Calculated properties

1. otherwise clean GaN(10-10) surface, reaction H* + H* → H2(g) (recombinative desorption) at two top atoms that face each other across a trough (Ga-H and N-H), in-plane supercell area 1.32 nm²: HSE06-D3(BJ)//r2SCAN+rVV10 (remark: r2SCAN+rVV10 missed its lab check on barriers) activation barrier 1.46 eV, reverse barrier (from the adsorbed products) 0.13 eV, overall barrier (largest rise from any state to a later one, desorption included) 1.52 eV
2. non-crystalline In–Ga–Zn oxide with [In]:[Ga]:[Zn] = 2:1:3, O atom (bonded to 1 In, 1 Ga and 2 Zn; 2.70 Å from the defect) at an O vacancy holding one H (charge +1; as H on metal; the missing O was bonded to 3 In and 1 Zn; nearest metals In at 2.0 Å, Zn at 2.3 Å, In at 2.4 Å, In at 2.5 Å and Zn at 2.8 Å): r2SCAN meta-GGA (remark: such values missed their lab check; a learned potential made the glass) quadrupole coupling C_Q of ¹⁷O 1.96 MHz, field-gradient asymmetry η 0.88
3. one Ca atom on free-standing monolayer 1H-WSe2 with two neighbouring Se vacancies in the upper face: HSE06+rVV10 on r2SCAN+rVV10 geometries (remark: not checked against measurements; assumes that the spin changes freely) barrier to pass through the sheet from where it lands (from above) 5.20 eV, barrier to pass through the sheet from where it lands (from below) 3.82 eV
4. N3≡Ga• dangling bond near the SiO2/GaN polar-face interfaces, 0.7 Å into the GaN from interface 1, the Ga face, (0001), of GaN against SiO2, total charge 0, reaction: among the atoms of Ga-F + H2O, a step that breaks Ga-O, Ga-F and O-H and forms Ga-O, Ga-O and F-H: r2SCAN+rVV10 (remark: one path at one site in one model; an end point may not be fully relaxed; may include a change elsewhere in the stack; the path dips below its end; not checked against measurements) energy of the final state relative to the neutral passivated site alone and H2O in the gas -0.45 eV
5. gaseous SeCl(OtBu), name: (tert-butoxo)chloroselenium: CCSD(T)//ωB97X-D3(BJ) (remark: not checked against measurements; the ion is at best metastable) adiabatic ionization energy 8.43 eV
6. cubic BN (F-43m) doped with O on 3.12% of the N sites (2.7×10²¹ cm⁻³), neutral dopants in a periodic supercell, undoped r2SCAN lattice parameters, without SOC: r2SCAN meta-GGA (remark: not checked against measurements) number of free electrons per dopant 1
7. MgZnO2 (Pmc21), Re on Zn's site, an ordered alloy: r2SCAN meta-GGA distance from the Re atom to its nearest neighbour, O (charge +4) 1.78 Å, displacement of the Re atom from the lattice site (charge +4) 0.27 Å, distance from the Re atom to its nearest neighbour, O (charge +3) 1.86 Å, displacement of the Re atom from the lattice site (charge +3) 0.29 Å, distance from the Re atom to its nearest neighbour, O (charge +2) 1.90 Å, displacement of the Re atom from the lattice site (charge +2) 0.35 Å
8. amorphous HfO2 on amorphous InGaZn4O7, Zn atom (bonded to 3 O at 1.86 to 1.91 Å; 2.9 Å from the defect's centre; 5.9 Å into the amorphous InGaZn4O7 from the interface) at an O vacancy (charge +2; 5.5 Å into the amorphous InGaZn4O7 from the interface) in a stack: r2SCAN ΔSCF on HSE06 geometries (remark: atoms' shifts narrowly missed their lab check; one small model of the interface; includes a wider rearrangement of the stack) core-level Zn 2p binding-energy shift (relative to the same atom without the defect) 1.29 eV